NiSrLiF6 [P-31c, no. 163] by r2SCAN+U → mean Bader charge on lithium atoms 0.92 e, mean Bader charge on strontium atoms 1.76 e, mean Bader charge on nickel atoms 1.90 e, mean Bader charge on fluorine atoms -0.76 e